First-principles data

Ni substitution for Si at the Si-terminated NiSi₂(111) ∥ O-terminated α-quartz SiO₂(0001) CSL interface, one antisite in an interface area of 0.88 nm², surface-cell ratio 7:4, relative rotation 19.1°, mismatch accommodated in SiO₂ (2.4%, 2.4%)
functional: RPBE
remark: the same calculation in r2SCAN missed its lab check; an idealized interface, with no sites tried inside the SiO2; the partner has distorted; a lower, rearranged form isn't counted; the conductor would break within itself first; the bare oxygen-rich face may have a lower form
Rice-Wang change in the work of separation per antisite atom (negative if embrittling) (antisite atom on the NiSi2 fracture surface): -0.61 eV

the reaction Ni(EtCp)2* → Ni(cyclo[C(CHCH3)CHCHCHCH])(EtCp)* + H* on Ni/Si-terminated NiSi(010) (axes b < a < c)
functional: optB88-vdW//rev-vdW-DF2
remark: the same calculation in rev-vdW-DF2 missed its lab check
activation barrier from the adsorbed reactant: 0.80 eV
energy of the transition state relative to the gas-phase reactant: -1.63 eV

MgAl₂O₄ spinel (#227), zinc at an interstitial site (Znᵢ), chemical potentials referenced to the elemental phases
functional: HSE06
remark: a lower state may be missing; not checked against measurements
formation energy with Fermi level in mid gap: 3.91 eV
most stable charge with Fermi level in mid gap: 2 e
formation energy with Fermi level at valence band top (charge +2): -3.27 eV
formation energy with Fermi level at valence band top (charge 0): 8.89 eV
formation energy with Fermi level at valence band top (charge -2): 22.80 eV

sphalerite ZnSe, vacancy–lithium defect pair (V_{Se}–Li_{Zn}), q = +1, C3v
functional: HSE06 at r2SCAN's lattice
remark: the structure may be metastable in r2SCAN
mean distance from Li to 3 Se neighbours (for the defect's Li, 64-site cell, one k-point): 2.415 Å

hydroxylated α-Al₂O₃(0001) (15.3 bridging OH/nm²), band of the wag of CH2 bonded to C and Zn (mixed with the rock of CH3 bonded to C; one mode per cell) at the reacting site after the step O-SiMe3* + ZnEt2 → O-ZnEt* + SiMe3Et (earlier: SiMe3(NMe2) binds at O-H and loses NMe2 as HNMe2), 1.4 nm² surface cell
functional: rev-vdW-DF2
remark: such values missed their lab check in r2SCAN+rVV10; the product may have lower forms
harmonic wavenumber: 1163 cm-1

cleavage of the Ge–O bond by H₃PO₄ in water for the Ge(OGeH₃)₂(OH)-OGeH₃ cluster model of GeO₂, associative pathway, 3 additional explicit waters, etchant concentration 1 mol/L
functional: ωB97M-V/SMD//B3LYP-D4
remark: this method missed its lab check
Gibbs energy barrier at 25 °C (largest rise from the reactants or any minimum reached first): 40.4 kJ/mol
log10 of the Eyring rate per bond in s⁻¹ (25 °C, 1 mol/L of etchant): 5.7
log10 of the second-order Eyring rate constant per bond in L mol⁻¹ s⁻¹ (25 °C, dilute limit): 5.7

amorphous oxide of In and Zn in the atomic ratio 5:1, In atom (bonded to 6 O; 2.69 Å from the defect) at an O vacancy with one H 4.1 Å away (charge +1; as H on metal; the missing O was bonded to 4 In; the metals nearest to the vacant site are In at 2.2 Å, In at 2.3 Å, In at 2.5 Å, In at 2.7 Å and Zn at 2.9 Å)
functional: LAK on r2SCAN geometries
remark: such values missed their lab check, which had only other elements; a learned potential made the glass; the sign means little, as η is near 1
quadrupole coupling C_Q of ¹¹⁵In: 119 MHz

wurtzite AlN(0001) thin-film capacitor with its top and bottom Pt(111) electrodes shorted together, 8 cation planes thick, fcc Pt strained to fit the film, abrupt single-domain model, with 2/3 N added for each outermost cation at its top interface, at the bottom electrode
functional: PBEsol on r2SCAN+rVV10 geometries
remark: the same calculation in r2SCAN+rVV10 missed its lab check; an electrode reconstructed; includes any change in the interface's bonding
change in the electron barrier on polarization switching (pointing away from the electrode minus toward it): 0.02 eV

O diffusion along the Σ5 (310)[001] symmetric tilt grain boundary in fcc Ag
functional: RPBE
remark: the same calculation in r2SCAN missed its lab check
activation energy including any defect formation (along [001]): 0.25 eV
activation energy including any defect formation (along [1-30]): 0.53 eV
activation energy in the easiest direction minus the bulk's: -0.11 eV
activation energy in the easiest direction minus the bulk's, plus the segregation energy: -0.72 eV

fluorinated bixbyite Y2O3(111), with 3.1 bridging F per nm², surface O atom (bonded to H and 3 Y; 0.7 Å below the adsorbate-free surface's top heavy atom) beside reacted hexafluoroacetylacetone (enol) (split into C5HF6O2 (on Y) and H (on O)), coverage 0.52 per nm²
functional: HSE06 ΔSCF on r2SCAN+rVV10 geometries
remark: its lab check passed, but had no case like this; other products may be lower
core-level O 1s binding energy (from the vacuum level of the adsorbate-free surface, calibrated to one measured line): 536.50 eV
core-level O 1s binding-energy shift (relative to the substrate's own line): 2.58 eV

transition state of the gas-phase ligand metathesis of TaBr₅ with SiH₂I₂ yielding TaBr₄I and SiH₂BrI, on the singlet surface
functional: ωB97X-D3(BJ)
Si-Br distance (forming bond): 2.46 Å
Si-Br Mayer bond order (forming bond): 0.72

zinc-blende SiC, ruthenium atom occupying a silicon lattice site (Ru_{Si}), 3C polytype, charge +1, spin 1/2, about D2d symmetry, nucleus: Si with 4 C at 1.88 to 1.89 Å, 6.17 Å from the atom with the most spin, mean of 4 alike
functional: PBEsol on HSE06 geometries
remark: the isotropic part lacks core polarization
isotropic ²⁹Si hyperfine coupling a: -1.78 MHz
axial ²⁹Si hyperfine coupling b (A∥ = a + 2b): -0.47 MHz

diamond-cubic Ge, chromium substitutional (Cr_{Ge}), at the measured lattice, charge 0, spin 1, about Td symmetry, nucleus: Cr with 4 Ge at 2.47 to 2.48 Å, part of the defect and with the most spin
functional: HSE06
remark: transition-metal guests' couplings missed their lab check; may be spin-contaminated; the orbital term is left out, and may be large
principal ⁵³Cr hyperfine value (smallest in size): 12.6 MHz
principal ⁵³Cr hyperfine value (middle in size): 12.6 MHz
principal ⁵³Cr hyperfine value (largest in size): 12.6 MHz
core-polarization part of the isotropic ⁵³Cr hyperfine coupling: 98.5 MHz

amorphous oxide of In and Ga in the atomic ratio 1:5, O atom (bonded to 1 In and 2 Ga at 1.81 to 2.20 Å), defect-free, melt-quenched sample 6
functional: r2SCAN with semicore states
remark: such values missed their lab check; a learned potential made the glass
quadrupole coupling C_Q of ¹⁷O: 5.37 MHz

InN in the P63mc structure containing 4.5×10²⁰ germanium impurities per cubic centimeter on 1.39% of the indium lattice positions, periodic dopants in charge state q = 0, undoped lattice parameters from r2SCAN, w/o SOC
functional: TASK on r2SCAN geometries
remark: not checked against measurements
Fermi level above the conduction band edge (undoped host with as many electrons in rigid bands): 1.173 eV
density of states at the Fermi level (undoped host with as many electrons in rigid bands): 9.7e+20 per eV per cm³

amorphous HfO₂ with 6.7 OH groups/nm², C atom (in C6H17HfN2O; bonded to 2 H, N and C; 2.5 Å above the adsorbate-free surface's top heavy atom) of the adsorbed product of the step O-Hf(NEtMe)3* + H2O → O-Hf(NEtMe)2(OH)* + HNEtMe (earlier: Hf(NEtMe)4 binds at O-H and loses NEtMe as HNEtMe), adsorption density 0.84 nm⁻²
functional: r2SCAN on r2SCAN+rVV10 geometries
remark: one small patch, and a learned potential made the glass; the product may have lower forms
Bader charge of C (ground state): 0.35 e
Bader charge of C (with the core hole, counting its charge): -0.73 e
adsorbate's gain of Bader electrons with the core hole (which overstates the charge transfer): 0.12

amorphous Si₂N₂O surface with 1.7 NH₂/nm², 3.4 OH/nm² and 3.4 NH/nm², etch step (*NH)(*O)SiF2 + HF(g) → (*NH)SiF3 + *OH (HF breaking the Si-O back bond; once the site has reacted with 1 HF), the Si whose 1.62 Å bond is severed, initially bonded to F (1.58, 1.60 Å), O (1.62 Å) and N (1.68 Å), simulation cell of 1.18 nm²
functional: RPBE//r2SCAN+rVV10
remark: r2SCAN+rVV10 missed its lab check on barriers; a higher saddle may lie on the way; its edge-sharing tetrahedra may be unusually reactive; one patch of a glass that a learned potential made; one site of one small amorphous model; the surface is metastable, as it has a lower form
activation barrier (from the adsorbed state): 2.09 eV
transition-state energy (relative to the separated reactants): 1.41 eV
reverse barrier: 1.37 eV

Ti5Si3 (P63/mcm), F migration by the interstitial mechanism, in the fastest direction, along [001], under 1 bar of F2, as if the solution stayed dilute and no compound formed
functional: r2SCAN + harmonic transition-state theory
remark: not checked against measurements; beyond the dilute limit, so only a formal value
log10 of the permeability in atoms/(m s) (100 °C): 49.2
log10 of the permeability in atoms/(m s) (400 °C): 35.0
log10 of the permeability in atoms/(m s) (800 °C): 28.5

hydroxylated MgO(111), with 13.1 bridging OH per nm², band of the skeletal bend at N bonded to two C and Hf (mixed with the antisymmetric Hf-N stretch of N bonded to two C and Hf; rock of CH3 bonded to N; one mode per cell) at the reacting site after the step O-H* + Hf(NMe2)4 → O-Hf(NMe2)3* + HNMe2, 0.9 nm² surface cell
functional: PBEsol
remark: not checked against measurements; the product may have lower forms; rough, from few k-points
infrared intensity (per cell, summed over both in-plane directions): 49 km/mol

the reaction AlH3(N(CH3)3)* → AlH2(N(CH3)3)* + H* on Al-terminated γ-TiAl(110) precovered with 3.7 N(CH3)2 per nm², 1.37 nm² cell
functional: optB88-vdW//rev-vdW-DF2
remark: the same calculation in rev-vdW-DF2 missed its lab check on clean surfaces' barriers; the layer rearranges into a higher form than its reference, and a lower one may exist; an adsorbed state may be short-lived
activation barrier from the adsorbed reactant: 0.03 eV

amorphous Al₂O₃ film with Mo(110) top and bottom electrodes and 6.2 × 10¹⁴ cm⁻² of extra oxygen, O atom (bonded to 4 Al at 1.79 to 2.27 Å; 3.5 Å from the defect's centre; 3.5 Å into the amorphous Al2O3 from the electrode's outer plane) at N on O's site (1.0 Å outside the electrode's outer plane) in a stack
functional: PBEsol ΔSCF on r2SCAN geometries
remark: atoms' shifts narrowly missed their lab check; one small model of the interface; the stack has a lower, rebuilt form; includes a wider rearrangement of the stack; atoms move off their sites; the shift's zero is unsure by a few tenths of an eV
core-level O 1s binding-energy shift (relative to the mean line 3 to 5.5 Å from the metal in the amorphous Al2O3 without the defect): 0.07 eV
initial-state part of the O 1s shift (relative to the mean line 3 to 5.5 Å from the metal in the amorphous Al2O3 without the defect): 0.19 eV
final-state (screening) part of the O 1s shift (relative to the mean line 3 to 5.5 Å from the metal in the amorphous Al2O3 without the defect): -0.12 eV

W (#229), ordered substitutional alloy with Ru occupying 1/16 of the W sites, charge-neutral W₁₅Ru cell with Pm-3m symmetry, uniaxial tensile loading along [100], all other stress components relaxed to zero
functional: r2SCAN
true tensile stress (at 1% tensile strain): 3.98 GPa
true tensile stress (at 2.5% tensile strain): 9.47 GPa
true tensile stress (at 5% tensile strain): 17.2 GPa
true tensile stress (at 7.5% tensile strain): 23.1 GPa
true tensile stress (at 10% tensile strain): 26.8 GPa
true tensile stress (at 12.5% tensile strain): 28.4 GPa

reaction RhCp(CO)2* → Rh(CO)2* + (Cp)* on Rh(100)
functional: harmonic transition-state theory on RPBE//rev-vdW-DF2
remark: an adsorbate's ring lies on the surface, and has nearly left its metal
log10 of the forward rate constant in s⁻¹ (200 °C): 12.6
log10 of the forward rate constant in s⁻¹ (300 °C): 12.7
log10 of the forward rate constant in s⁻¹ (400 °C): 12.8

IrAl intermetallic (#221), randomly distributed N interstitials, 6.1 per 100 lattice sites, initial site selected by a machine-learning potential
functional: r2SCAN on PBEsol geometries
remark: the interstitials may not be on their most stable site; many interstitials left their starting site
change in energy per interstitial (if begun instead on the site that a DFT search chose): -0.09 eV